{"compound": "monoclinic As2Se3", "space_group": "P21/c", "method": "diffusion Monte Carlo on cohesion (with LDA's fixed nodes)", "cohesive energy E_coh from diffusion quantum Monte Carlo [eV atom⁻¹]": 2.81, "experimental value": "As2Se3 (phase not stated): cohesive energy = 2.93 eV per atom (heats of formation)"}